Simulation summary

The reaction O-[C3H9Si]* + Zr(NMe2)4 → O-Zr(NMe2)3* + [C3H9Si]NMe2 (Zr(NMe2)4 = tetrakis(dimethylamido)zirconium) at a full inhibitor layer of (dimethylamino)trimethylsilane (bound by SiMe3(NMe2) + H* → SiC3H9* + C2H7N; 2.8 per nm²) on amorphous SiO₂ with 4.1 OH/nm² (in-plane cell area 1.45 nm²) was studied in HSE06-D3(BJ)//r2SCAN+rVV10 (remark: not checked against measurements; one patch of a glass that a learned potential made; the slab has a lower form), where its transition-state energy (relative to the separated reactants) equals 1.64 eV, its activation barrier (from the adsorbed state) equals 2.41 eV, its reaction energy (from the separated reactants to the adsorbed products) equals 0.26 eV and its reaction energy (from the separated reactants to the separated products) equals -0.60 eV.

Within DD-RSH-CAM, a Ti-on-In substitution in InAl₇N₈ (space group Cm, #8) (alloy with ordered site occupancies) (remark: this method missed its lab check on levels) is found to have a zero phonon line (hole capture at charge 0) of 3.89 eV, a relaxation energy (hole capture at charge 0) of 0.92 eV, a mean phonon energy (hole capture at charge 0) of 89 meV, a lower bound on the Huang Rhys factor (hole capture at charge 0) of 10.4, a classical barrier to nonradiative capture (hole capture at charge 0) of 2.38 eV and an emission peak if radiative (hole capture at charge 0) of 2.96 eV.

The reaction Cl* + SiH3Me → H* + SiH2MeCl (SiH3Me = methylsilane) on Si₀.₅Ge₀.₅(100)(2×1) at 1 ML Cl coverage (one Cl on each dimer atom) (in-plane cell area 1.22 nm²) was studied in rev-vdW-DF2//r2SCAN+rVV10 (remark: not checked against measurements; one random arrangement of the alloy), where its reaction energy (from the separated reactants to the adsorbed products) equals -0.29 eV, its reaction energy (from the separated reactants to the separated products) equals -0.29 eV and its desorption energy of the gaseous product equals 0.00 eV.

An O atom (bonded to 1 In and 2 Ga at 1.89 to 2.13 Å) in amorphous multicomponent oxide with In, Ga and Zn cations in a mole ratio of 1:2:1 (quenched structure 4, no defects) was studied in r2SCAN meta-GGA (remark: such values missed their lab check; a learned potential made the glass), where its quadrupole coupling C_Q of ¹⁷O equals 5.76 MHz and its field-gradient asymmetry η equals 0.33.